an O vacancy near the interface of SiO2 on GaN(1-100), 5.4 Å into the amorphous SiO2 from interface 1, at a site bonded to 2 Si by HSE06 (remark: one site in one model; a metastable level; this method missed its lab check) => transition level above valence band of GaN (+2/+1) 1.65 eV, transition level below conduction band of GaN (+2/+1) 1.56 eV, transition level above valence band of amorphous SiO2 (+2/+1) 2.72 eV, transition level below conduction band of amorphous SiO2 (+2/+1) 4.76 eV, transition level above valence band of GaN (+1/0) 0.14 eV, transition level below conduction band of GaN (+1/0) 3.07 eV
Si dangling bond with three N back-bonds where As replaces the Si, near the Si3N4/GaN interface on the polar faces, a-Si3N4/GaN(000-1) N-face, interface 2, 1.0 Å into the a-Si3N4 by HISS (remark: one site in one model; a metastable level in HSE06; includes a wider rearrangement of the stack; the same calculation in HSE06 missed its lab check) => transition level above valence band of GaN (-1/-2) 3.79 eV